Computed values

DFT-r2SCAN predicts that CaCu3Ir4O12 (Im-3) has a formation energy from the elements of -1.07 eV/atom. DFT-HSE06 predicts that a random alloy of Cu0.1Ag0.9GaTe2 (I-42d) has a calculated band gap including spin-orbit coupling of 1.06 eV and a calculated band gap bowing parameter of 0.24 eV.